First-principles data

Formula & Symmetry & System & Functional & Remark & V/N [Å³ per atom] \\
\hline
MnFePd & I4mm, tetragonal & - & MACE-MPA-0 (machine-learned potential) & doubtful: it relaxed to a cell whose proportions differ from the given one's by over 8% & 13.8 \\
Hg5S3Se2 & I-4m2 & - & PBEsol & - & 26.7 \\
ScNbMnCo & P4mm & - & PET-OMat-S (machine-learned potential) & - & 14.9 \\
Sn7C & P-43m & -4.5% biaxial strain in the (001) plane & r²SCAN & - & 28.6 \\